According to HISS, an O vacancy with added Cl near the interface of amorphous Al2O3 on bixbyite In2O3(001) (1.2 Å into the amorphous Al2O3 from interface 1) (remark: one site in one model; shallow levels aren't counted) has a stable charge across the gap of bixbyite In2O3 of 1 e.